gallium nitride (GaN), O_{N}–Fe_{Ga} complex, q = +1, S = 5/2, approximate Cs symmetry
functional: DD-PBE0 on HSE06 geometries
total iron spin population: 4.08 electrons
total gallium spin population: 0.11 electrons
total nitrogen spin population: 0.70 electrons
total oxygen spin population: 0.11 electrons

hexagonal La2O3 (P-3m1), Fe_{La} defect, q = 0, S = 5/2, approximately C_3v symmetry
functional: PBEsol on HSE06 geometries
total iron spin population: 3.90 electrons
total lanthanum spin population: 0.08 electrons
total oxygen spin population: 1.02 electrons

rutile GeO2, Fe_{Ge} defect, charge -1, spin 5/2, about D2h symmetry
functional: PBEsol on HSE06 geometries
total iron spin population: 4.05 electrons
total germanium spin population: 0.06 electrons
total oxygen spin population: 0.89 electrons

beta-Ga2O3 (C2/m), Zn_{Ga}–Fe_{Ga} complex, charge +2, spin 3, on the Ga site with 4 O at a mean 1.84 Å and the Ga site with 6 O at a mean 2.00 Å, about C1 symmetry
functional: r²SCAN on HSE06 geometries
remark: the ground state is unsure
total iron spin population: 3.42 electrons
total gallium spin population: -0.01 electrons
total oxygen spin population: 2.58 electrons
total zinc spin population: 0.02 electrons